amorphous InGaZnO4 of low density (4.75 g/cm³), In atom (bonded to 5 O; 3.82 Å from the defect) at an O vacancy holding one H (charge +1; as H on metal; the missing O was bonded to 2 In and 1 Ga; nearest metals Ga at 1.7 Å, In at 2.1 Å, Zn at 3.3 Å, In at 3.4 Å and In at 3.6 Å)
functional: r2SCAN meta-GGA
remark: such values missed their lab check, which had only other elements; a learned potential made the glass; includes a lasting rearrangement of the glass
quadrupole coupling constant C_Q of ¹¹⁵In: -107 MHz
η (EFG): 0.59